wurtzite BeO (space group P63mc), interstitial Zn, in the lowest form on its migration path by DFT-PBEsol (remark: not checked against measurements) => lowest principal value of the elastic dipole (positive if it expands the crystal) (charge +2, Fermi level at the valence band top) 16.1 eV, middle principal value of the elastic dipole (positive if it expands the crystal) (charge +2, Fermi level at the valence band top) 18.0 eV, highest principal value of the elastic dipole (positive if it expands the crystal) (charge +2, Fermi level at the valence band top) 31.2 eV
rhombohedral bismuth triselenide, As(Se) defect, 6c Wyckoff site, 3 Bi neighbors, mean distance 2.85 Å by DD-RSH-CAM => distance from the As atom to its nearest neighbour, Se (charge +5) 2.38 Å, displacement of the As atom from the lattice site (charge +5) 1.69 Å
bare (111)-oriented iridium surface, ordered monolayer of the carboxylic acid C9H18O2 (R-COOH → RCOO* + ½ H2, R = octyl), Γ = 5.24 molecules nm⁻², 1/cell by rev-vdW-DF2 => number of gauche bonds in the tails 0 per cell, mean number of bonds to the surface 2 per molecule, mean bond length from the molecule's O to the surface's Ir 2.11 Å
HfO2 (amorphous, 6.7 surface OH per nm²), C atom (in C9H17N2Zr; bonded to 3 H and N; C-N 1.46 Å; one of 3 alike) of the adsorbed product of the step O-H* + ZrCp(NMe2)3 → O-Zr(C5H5)(NMe2)2* + HNMe2, surface coverage 0.84 nm⁻² by r2SCAN on r2SCAN+rVV10 geometries (remark: one small patch, and a learned potential made the glass; the product may have lower forms) => Bader charge of C (ground state) 0.34 e, Bader charge of C (with the core hole, counting its charge) -0.78 e, adsorbate's gain of Bader electrons with the core hole (which overstates the charge transfer) 0.11, range of the initial-state C 1s shifts over the like atoms (highest less lowest) 0.08 eV